Simulation summary

harmonic transition-state theory on optB88-vdW//rev-vdW-DF2 gives Al(CH3)3F_ads + MoF5_ads → Al(CH3)2F_ads + Mo(CH3)F5_ads over Mo(321) (remark: the same calculation in rev-vdW-DF2 missed its lab check on barriers; the barrier may be far too high, as the path may not begin at the reactant's lowest pose; only an estimate, as no saddle converged) a common logarithm of the rate constant of the back reaction in s⁻¹ per site, at 300 °C and unit coverages of 6.7.